Simulation summary

ordered In0.25Al0.75P0.5Sb0.5 in P3m1
functional: PET-OMat-S (machine-learned potential)
G_VRH: 30.42 GPa
VRH-averaged elastic modulus E: 77.29 GPa
elastic stiffness coefficient c11: 98.97 GPa
elastic stiffness coefficient c12: 39.75 GPa
elastic stiffness coefficient c13: 27.26 GPa
elastic stiffness coefficient c33: 119.3 GPa